{"formula": "interstitial H near the interface of amorphous Al2O3 on ZnO(11-20)", "case": "0.8 Å into the ZnO from interface 1, bonded to 1 O at charge +1, bonded to 2 Zn at charge -1", "xc": "TASK", "remark": "one site in one model; one charge is only metastable; not converged with the cell's size; its depth differs with its charge; the same calculation in HSE06 missed its lab check", "(+1/0) charge transition level above the VBM of ZnO [eV]": 4.35, "(+1/-1) charge transition level above the VBM of ZnO [eV]": 2.29}